DFT results

[SevenNet-0 (machine-learned potential)] L11 NiCu (space group R-3m, rhombohedral): energy per atom referenced to the P4/nmm structure = 8.60 meV per atom
[DFT-r2SCAN] CuO (space group P63mc, hexagonal) (remark: doubtful: it includes the strain energy of another functional's geometry): energy per atom referenced to the P4/nmm structure = 13.74 meV per atom
[rev-vdW-DF2] FeSe (space group Fm-3m, cubic) (remark: not the ground state; doubtful): energy per atom referenced to the P4/nmm structure = 364.1 meV per atom
[DFT (LDA)] CoNi (space group Pm-3m) (remark: doubtful: it includes the strain energy of another functional's geometry): energy per atom referenced to the P4/nmm structure = 171.3 meV per atom
[rev-vdW-DF2] Pb2SSe (space group P4/nmm, tetragonal), initial space group: Pmn21: energy per atom referenced to the P4/nmm structure = -1.12 meV per atom
[vdW-DF-C09] WS3 (space group P4/mbm, tetragonal) (remark: doubtful: it includes the strain energy of another functional's geometry): energy per atom referenced to the P4/nmm structure = -68.09 meV per atom
[DFT-PBEsol] BiOF (space group Fddd, orthorhombic): energy per atom referenced to the P4/nmm structure = 23.82 meV per atom
[DFT (LDA)] GaSb (space group Pa-3, cubic) (remark: doubtful: it includes the strain energy of another functional's geometry): energy per atom referenced to the P4/nmm structure = -196.9 meV per atom